Computed values

compound & functional & remark & shortest interatomic distance to Mo at the top of the lowest hopping barrier [angstrom] & adatom height at the transition state of the easiest hop, relative to the clean surface's outermost atom [angstrom] & Bader partial charge at the lowest-barrier hop's transition state [e] & magnitude of the adatom's Hirshfeld magnetic moment (spin only) at the easiest hop's transition state [μ_B] \\
\hline
single Ru adatom on the Mo(110) surface whose outermost layer is one-quarter Ir & r2SCAN+rVV10 & the added element's arrangement is assumed & 2.25 & 1.75 & -0.42 & 0.58 \\